First-principles data

crystal  space group  method  remark  K/μ  longitudinal sound velocity [km s⁻¹]  transverse wave speed c_T [km s⁻¹]  average sound speed v_avg [km s⁻¹]  Debye temp. [K]  κ_ph,min [W m⁻¹ K⁻¹]
SnHgAg₂TeSe₃  Cm  r²SCAN+rVV10  -  3.37  2.91  1.34  1.51  147  0.33
FeHfBC  P4/nmm  r²SCAN  metallic, and in good metals electrons carry most of the heat  1.73  6.36  3.63  4.04  548  1.6